{"compound": "TiO2 (anatase, 8 f.u.) with Ti partially replaced by 1 Al and 1 Ta", "system": "lowest-energy configuration found, relaxed to zero stress, space group P-42m, parent anatase axes with a ≤ b", "method": "PBEsol on r2SCAN+rVV10 geometries", "remark": "not checked against measurements", "a-axis Born effective charge averaged over the Ta atoms [e]": 5.82, "average Born dynamical charge of Ta along b [e]": 5.82, "site-averaged BEC of Ta along c [e]": 7.19, "a-axis Born effective charge averaged over the O atoms [e]": -3.03, "average Born dynamical charge of O along b [e]": -3.03, "site-averaged BEC of O along c [e]": -2.69}